HSE06 on r2SCAN+rVV10 geometries run on beryllium-doped Hf₀.₅Zr₀.₅O₂ in the polar Pca2_1 phase, Be on 3.12% of cation sites with compensating V_O on 1.56% of O sites, (111)-oriented film at 0% biaxial strain, single Zr₁₆Hf₁₅BeO₆₃ special quasirandom structure, lowest unconstrained polarization-switching path found for 32 formula units (remark: not checked against measurements) finished: polarization switching barrier = 30.9 meV per formula unit
r2SCAN on HSE06 geometries run on diamond cubic elemental silicon, (Ga_{Si}–Pt_{Si}) defect complex, charge 0, spin 1/2, about Cs symmetry, nucleus: Si with 4 Si at 2.35 to 2.36 Å, 5.88 Å from the atom with the most spin, mean of 2 alike (remark: the isotropic part lacks core polarization) finished: isotropic ²⁹Si hyperfine parameter A_iso = -24.4 MHz, A_dip(²⁹Si) (A∥ = A_iso + 2A_dip) = -3.98 MHz
LC-ωPBE-D3(BJ)/SMD//B3LYP-D4 run on the aqueous cleavage of the Si-H bond of SiH(CH3)2-H (a cluster model of hydrogen-rich SiC or SiCO) by OH⁻, 3 further explicit waters, etchant at 1 mol/L, associative path (remark: this method missed its lab check) finished: free energy of the pre-reaction complex with respect to the isolated reactants at 25 °C = 28.9 kJ mol⁻¹, Gibbs free energy change at 25 °C from the separated reactants to transition state 1 (Si-O bond-forming step) = 79.2 kJ mol⁻¹, G(first intermediate, adduct) − G(separated reactants) at 25 °C = 74.8 kJ mol⁻¹, G_rel(TS2) at 25 °C (Si–H bond rupture, isolated reactants = 0) = 83.2 kJ mol⁻¹, free energy of intermediate 2, with the bond cleaved and a new group on the centre, relative to the isolated reactants at 25 °C = 44.9 kJ mol⁻¹, relative free energy of the product complex (PC) at 25 °C, with the sum of the isolated reactants set to zero = -62.2 kJ mol⁻¹
r2SCAN+rVV10 run on V_O near the interface of amorphous HfO₂ deposited on monolayer WS₂, 1.6 Å into the amorphous HfO2 from interface 2, total charge +1, reaction: H in the O vacancy → the vacancy + H on a nearby anion (remark: one path at one site in one model; may include a change elsewhere in the stack; not checked against measurements) finished: forward energy barrier = 2.63 eV
HSE06 on r2SCAN geometries run on an extra Mn atom in amorphous HfSiO4, Fermi level at mid-gap (remark: not checked against measurements; a learned potential made the glass) finished: q of the most stable charge state = 2 e
r2SCAN+rVV10//rev-vdW-DF2 run on the reaction Si2H6* → 2 SiH3* on Si-terminated IrSi(011) (axes b < a < c) precovered with 2.5 CH2CHCH2 per nm², 1.57 nm² cell (remark: the same calculation in rev-vdW-DF2 missed its lab check on clean surfaces' barriers; the path may rise further; only an estimate, as no saddle converged) finished: reverse barrier height, Eb,rev, from products at infinite separation on the surface = 3.57 eV
rev-vdW-DF2 run on cyclo[CH(SiI)CHCHCHCH] adsorbed on Si-terminated C49-TiSi2(021) (axes a < c < b) (remark: some starts fell apart, so it may be short-lived) finished: net adsorbate charge (Bader partitioning of the electron density) = -1.09 e, work-function difference between the surface with and without the adsorbate, one adsorbate per 1.36 nm² = -0.31 eV, highest harmonic vibrational frequency of the adsorbate = 3110 cm-1
r2SCAN-D4//ωB97X-D3(BJ) run on gas-phase ion-pair formation e⁻ + TiF2(NMe2) → TiF2⁻ + NMe2⁺ (rearranged) + e⁻ (remark: not checked against measurements) finished: 0 K thermochemical threshold energy = 8.82 eV
r2SCAN run on gallium zinc oxide (amorphous, 5 Ga per 1 Zn), Ga atom (neighbours O at 1.85, 1.90 and 1.92 Å; H at 1.53 Å; nearest metal Zn at 2.90 Å; 1.53 Å from the defect) at an O vacancy holding two H (charge +2; as one H on metal and a hydroxyl; the missing O was bonded to 3 Ga; nearest metals Ga at 1.6 Å, Ga at 2.6 Å, Ga at 3.0 Å, Ga at 3.3 Å and Ga at 3.3 Å) (remark: not checked against measurements; a learned potential made the glass; without the cell's charged background, about 0.2 eV higher per unit of positive charge; with the core hole its sign may differ) finished: initial-state Ga 1s binding energy relative to the average for gallium in the defect-free film = 0.24 eV, ΔEB(Ga 1s, initial state) with respect to the same site in the defect-free cell = 0.13 eV
HSE06 run on w-aluminium nitride, (Zn_{Al}–Hᵢ) defect complex, total spin moment of 1 μB in the +1 charge state and 0 μB in the 0 charge state (remark: from an extrapolated curve; such values missed their lab check) finished: E_rel (q = +1, from the q = 0 geometry) = 0.47 eV, dimensionless Huang–Rhys coupling constant S for the defect relaxing in charge state +1 from its charge 0 geometry = 8.9
r2SCAN run on amorphous indium gallium zinc oxide with an atomic ratio of In:Ga:Zn = 1:1:2, O atom (neighbours Ga at 1.87 Å (which has 4 O), Zn at 1.94 Å (3 O), Zn at 2.11 Å (4 O), In at 2.26 Å (5 O); 2.51 Å from the defect) at an O vacancy with one H 2.1 Å away (charge 0; as H on metal; the missing O was bonded to 1 In, 1 Ga and 2 Zn; the metals nearest to the vacant site are Zn at 1.6 Å, Zn at 1.9 Å, In at 2.2 Å, Ga at 3.0 Å and Ga at 3.5 Å) (remark: a learned potential made the glass; it may ionize in a larger cell; this form is never the stable one in HSE06) finished: s-orbital spin population in the atom's PAW sphere = 0.003 electrons, p spin population ρp inside the atom's PAW sphere = 0.025 electrons
DD-PBE0 on HSE06 geometries run on wurtzite zinc monoxide (space group P6₃mc), (Na_{Zn}–Na_{Zn}) defect complex, charge -1, spin 1/2, about Cs symmetry, nucleus: Zn with 4 O at 1.92 to 1.99 Å, 3.08 Å from the atom with the most spin finished: ⁶⁷Zn quadrupolar coupling constant CQ = -8.99 MHz, integrated spin magnetization in the atom's Voronoi volume = -0.002 electrons
HSE06 run on Ge adatom on a freestanding h-BN monolayer (remark: such sites, shapes and spins missed their lab check) finished: N_↑ − N_↓ (q = +2) = 0.0 μ_B, separation between the Ge atom and its closest neighbour, N, for q = +2 = 2.22 Å, Bader (QTAIM) charge of the Ge atom, q = +2 = 1.24 e, N_↑ − N_↓ (q = +1) = 1 μ_B, separation between the Ge atom and its closest neighbour, N, for q = +1 = 2.33 Å, Bader (QTAIM) charge of the Ge atom, q = +1 = 0.68 e
HSE06 on r2SCAN geometries run on amorphous indium gallium zinc oxide with an atomic ratio of In:Ga:Zn = 1:1:4, hydroxyl's H at interstitial H (charge -1; with two electrons trapped on metals) (remark: such values missed their lab check, which had only other elements; a learned potential made the glass; most sites may ionize in a larger cell; some sites aren't minima in HSE06; some sites include a lasting rearrangement of the glass; most sites are probably less stable than at charge +1) finished: avg. absolute ²H QCC (C_Q, 4 sites, attached O bonded to 1 In + 2 Zn) = 0.231 MHz, mean abs(C_Q) of ²H over 7 sites where the attached O is coordinated by 3 Zn = 0.223 MHz
r2SCAN+rVV10 run on vitreous Si₂N₂O, reaction Si-N + CH3OH → Si-OCH3 + H-N of one molecule with one Si-N bond, at one 1.74 Å bond picked for a low product, with the attacked Si bonded to 1 O and 3 N, and the leaving N to 3 Si at angles of 115° and 121° to the bond, with the molecule beside it, before it reacts (remark: a learned potential made the glass; other bonds change too) finished: net charge on the attacked Si by Bader partitioning = 3.09 e, net Bader charge on the departing N = -2.28 e, q_Bader(O of the molecule) = -1.33 e, Bader charge q(H) of the transferred atom = 0.66 e
HSE06 run on N dangling bond (backed by two Si) with added F near the interface of Si₃N₄ on the polar faces of GaN, interface 1, GaN (0001) (Ga face)/amorphous Si₃N₄, d = 5.4 Å into the Si₃N₄ (remark: one site in one model; the passivant doesn't stay bonded at the defect; the defect moves or rebonds away from this site; this method missed its lab check) finished: isotropic 14N hyperfine splitting constant of the atom bearing the most spin density, in the -1 charge state = 25.1 MHz